Formula, Space group, Case, Method, Calculated E_gap [eV]
La2Mn5B4, Fmmm, -, r2SCAN, 0.0
AlGaInAsSb2, P1, -, HSE06, 1.0
In2Zn2PNO2, Pm, -, LDA, 0.0
Co3FeY2 (10-10) surface, P63/mmc, 8.8 Å thick film, HSE06, 0.0